Computed values

Ti3HfC3N (Amm2) by PBEsol => atomic volume 10.4 Å³ per atom